First-principles data

- Sc [P63/mmc], I3 (T2) fault on the (0001) plane: r2SCAN (remark: rough) expansion normal to the fault plane 0.10 Å
- CH3N(CH3)CH2CHN(CH3)CH3 adsorbed on Al/Co-terminated CoAl(110): rev-vdW-DF2 C–C bond length in the adsorbate 1.55 Å
- non-crystalline In–Ga–Zn oxide with [In]:[Ga]:[Zn] = 5:1:3, O atom (bonded to 3 In and 1 Zn; 2.88 Å from the defect) at interstitial H (charge +1; as a hydroxyl; nearest metals In at 2.5 Å, In at 2.6 Å, In at 2.7 Å, In at 2.7 Å and In at 3.0 Å): r2SCAN (remark: such values missed their lab check; a learned potential made the glass) ¹⁷O quadrupole coupling constant (C_Q) -2.55 MHz, η_Q 0.36
- the reaction CCHC* → CHC* + C* on Si-terminated HfSi(210) (axes b < c < a): rev-vdW-DF2 C···C distance in the TS, breaking bond 2.54 Å, absolute value of the transition-state imaginary frequency, frozen slab 146 cm^-1, net Bader charge of the adsorbate at the transition state -3.01 e, zero-point energy contribution to the forward activation barrier -0.08 eV
- intermediate in the aqueous oxidation of the Si-Si bond of SiH3-SiH3 (a cluster model of silicon) by HO2⁻, 3 further explicit waters, etchant at 1 mol/L, multistep oxidation; at this point: with the bond whole: ωB97M-V/SMD//B3LYP-D4 Si-Si Wiberg bond order (bond to the leaving group) 0.98, charge of the central Si in Knizia's intrinsic atomic orbital scheme 0.34 e, partial charge on the leaving silicon from intrinsic atomic orbital analysis 0.50 e
- Hacac on Pt(111), Hacac: acetylacetone (enol): RPBE//rev-vdW-DF2 (remark: the same calculation in rev-vdW-DF2 missed its lab check) adsorption energy ΔE_ads (exothermic negative) 0.52 eV, formation energy relative to CH4(g), H2O(g) and H2(g) 6.64 eV
- amorphous oxide of Ga and Zn in the atomic ratio 5:1, O atom (bonded to 2 Ga and 1 Zn; 3.19 Å from the defect) at interstitial H (charge -1; as a hydroxyl; nearest metals Ga at 2.3 Å, Zn at 2.4 Å, Ga at 2.5 Å, Ga at 2.6 Å and Ga at 2.7 Å): r2SCAN (remark: such values missed their lab check; a learned potential made the glass; metals trap two of the electrons, and in HSE06 such forms are almost never as stable as charge +1; includes a lasting rearrangement of the glass) ¹⁷O quadrupole coupling constant (C_Q) 4.35 MHz, η_Q 0.50
- gas-phase dissociative electron attachment e⁻ + ZnCl(dmp) → ZnCl⁻ + dmp, dmp: 3-dimethylaminopropyl: r2SCAN-D4//ωB97X-D3(BJ) (remark: not checked against measurements) thermodynamic threshold energy at 0 K 1.34 eV
- initially bare Si(111), with adatoms and rest atoms (2×2), after adsorbing 2.6 H per nm², 1.53 nm² cell: RPBE//r2SCAN+rVV10 (remark: a rebuilt layer, which a real surface needn't reach; r2SCAN+rVV10 missed its lab check on level shifts) ΔE_vac vs. the unmodified surface (referenced to the potential deep in the slab) -0.18 eV
- Cl⁻ production by DEA to gas-phase MoCl2I with MoClI as the neutral fragment: CCSD(T)//ωB97X-D3(BJ) (remark: not checked against measurements) thermodynamic threshold energy at 0 K 0.37 eV
- reaction of the F⁻ anion with Si(OH)3–OSiH3 (model compound for SiO2) that cleaves the Si–O linkage in water, 1 further explicit water, etchant at 1 mol/L, associative path: LC-ωPBE-D3(BJ)/SMD//B3LYP-D4 (remark: this method missed its lab check; the change with temperature is unreliable; with so few waters the separated reactants lie too high, so the etchant seems too reactive) decadic logarithm of the Eyring–Polanyi rate per bond in s⁻¹ at 80 °C with etchant at 1 mol dm⁻³ 5.9
- the gas-phase reaction MoEtCl5 → MoCl5 + Et: r2SCAN-D4//PBE0-D3(BJ) bond strength as the dissociation enthalpy at T = 298 K 47.2 kJ/mol
- hydroxylated anatase TiO2(001), with 4.7 terminal OH per nm², C atom (in C5H16NSi, which has no bond to the surface; bonded to 3 H and Si; C-Si 1.86 Å) of reacted SiMe3(NMe2) (turned into C5H16NSi (with H from the slab, with no bond to the surface)), coverage 0.78 per nm²: r2SCAN+rVV10 (remark: the real surface's full reconstruction is left out; other products may be lower) r(C-H) 1.09 Å, perpendicular height above the outermost heavy atom of the adsorbate-free substrate 4.7 Å
- a free-standing (011) film of 12 cation layers cut from non-polar orthorhombic (Pbcn) Hf0.5Zr0.5O2, indexed on a 4.9 × 5.7 × 5.2 Å cell, Hf and Zr in alternate planes, bare: one-shot HSE06 on r2SCAN+rVV10 orbitals and geometries (remark: not checked against measurements; the k-mesh can miss a band edge) electron affinity from the bulk band edge for the surface with the higher vacuum level 2.39 eV, electron affinity measured from the bulk E_C to the lower of the two surface vacuum levels 2.00 eV
- aq. reaction forming Mo(O)2Cl(OH) plus Mo(O)2(OH)2 from HCl plus Mo(O)2(OH)(OMo(O)2(OH)), non-ionized species at 1 mol·L⁻¹ in pure water, solvent not modeled explicitly: LC-ωPBE-D3(BJ)/SMD//B3LYP-D4 (remark: checked against only a few measurements) free energy of reaction ΔG_r (T = 25 °C) -4.0 kJ/mol
- amorphous Ga2O3, Ga atom (neighbours O at 1.78, 1.79 and 1.94 Å; nearest metal Ga at 2.70 Å; 1.83 Å from the defect) with the most spin in its sphere at an O vacancy holding one H (charge 0; as H on metal; the missing O was bonded to 3 Ga; nearest metals Ga at 1.1 Å, Ga at 1.8 Å, Ga at 3.0 Å, Ga at 3.5 Å and Ga at 3.7 Å): r2SCAN (remark: a learned potential made the glass; this form is never the stable one in HSE06) spin-up minus spin-down s-electron count in the atomic PAW sphere 0.052 electrons, on-site p spin magnetisation within the PAW radius 0.083 electrons, atomic d spin population ρ_d within the PAW radius 0.021 electrons
- near-interface O vacancy in a-Al2O3/β-Ga2O3(-201), 1.1 Å into the β-Ga2O3 from interface 1, total charge 0, reaction: the O vacancy + H2 → 2 H on its cations: r2SCAN+rVV10 + transition-state theory with a kT/h prefactor (remark: one path at one site in one model; not checked against measurements) log10 k_f (k_f in s⁻¹, ZPE-corrected) at 125 °C 10.9, log10 k_f (k_f in s⁻¹, ZPE-corrected) at 400 °C 12.0, log10(k_reverse [s⁻¹]) at 125 °C, incl. ZPE -3.9, log10(k_reverse [s⁻¹]) at 400 °C, incl. ZPE 3.2
- (H2)_i in a-InZnO (In:Zn = 1:5), mean over sites beside voids: HSE06 (relaxed in HSE06) + transition-state theory with r2SCAN prefactors (remark: a learned potential made the glass; not checked against measurements) log10 of the lowest-energy-barrier H2 hop rate per second at 100 °C (charge 0) 2.6, log10 of the lowest-energy-barrier H2 hop rate per second at 250 °C (charge 0) 5.4, log10 of the lowest-energy-barrier H2 hop rate per second at 400 °C (charge 0) 6.9
- thermal ALD of Ru on Ru(0001) from Ru(CH2CHCHCH2)(CO)3, then (CH3)3CNH2, doses: 10 Pa for 2 s then 100 Pa for 10 s, with 5 s purges: a mean-field microkinetic model on optB88-vdW//rev-vdW-DF2 (worse than guessing on published processes) (remark: this model missed its lab check; the precursor already loosens a ligand as it lands; the model has no sink for the precursor's carbon, so any that stays limits growth; no growth of Ru, with solid C favoured; that may be false, as this functional puts deposition too far uphill) net GPC (Ru, 100 °C) 0.00 atoms/nm², net GPC (Ru, 200 °C) 0.00 atoms/nm², net GPC (Ru, 300 °C) 0.00 atoms/nm², net GPC (Ru, 400 °C) 0.00 atoms/nm²
- pair of B and Sc atoms, each substituting for Al, at the 180° domain wall on the (10-10) plane of wurtzite AlN, zigzag-type IDB*, q = 0, defect coordinates (0.333, 0.667, 0) and (-0.667, -0.333, 0) referred to the non-polar parent structure, defect coverage of one per 93 Å² of wall, planar wall displacement: r2SCAN+rVV10 (remark: not checked against measurements) overall DW propagation barrier across the defect site (easier direction) 3.300 eV, overall activation energy for the domain wall to cross the defect, harder direction 3.300 eV, pristine-wall migration barrier for the same area of wall 3.109 eV
- H-passivated Si(001)-(2×1) with one C atom immediately below the reaction site, reaction Si3H8(g) + H* → SiH3* + Si2H6(g) (exchange with a surface group; the molecule's Si atom gives one of its own H atoms to the leaving group, and takes the surface's) at a surface Si atom, 2.36 nm² surface cell: rev-vdW-DF2//r2SCAN+rVV10 (remark: not checked against measurements; a lower path may exist; the saddle covers only part of the step) activation energy from the adsorbed state 1.72 eV, transition-state energy relative to the separated reactants 1.28 eV, reverse reaction barrier relative to the adsorbed product state 1.69 eV, effective energy barrier including the desorption step (largest climb from any state to any later state) 1.72 eV
- tetragonal (P42/nmc) Hf0.5Zr0.5O2:Ba with Ba at a cation-site fraction of 6.25% and compensating V_O at an O-site fraction of 3.12%, fully relaxed, single Hf15Zr15Ba2O62 SQS: r2SCAN+rVV10 (remark: not checked against measurements; the tetragonal cell is distorted, and is tetragonal only on average) Hill average of the bulk modulus, K_H 187 GPa, G_VRH 59 GPa
- gas-phase ion-pair formation e⁻ + BMe(NMe2) → B(NMe2)⁺ + CH3⁻ + e⁻: B2GP-PLYP-D3(BJ)//ωB97X-D3(BJ) (remark: not checked against measurements) thermodynamic threshold energy at 0 K 11.17 eV
- a-SiO2 surface at a coverage of 4.1 OH/nm², band of the O-H stretch of hydrogen-bonded OH bonded to Si (the 2nd highest in wavenumber of 3 such; one mode per cell) at the reacting site after the step O-H* + Hf(NEtMe)4 → O-Hf(NEtMe)3* + HNEtMe, cell area 1.5 nm²: r2SCAN+rVV10 (remark: not checked against measurements; one small patch, and a learned potential made the glass; the product may have lower forms) absolute IR intensity A per cell (E-field perpendicular to the surface) 0.2 km/mol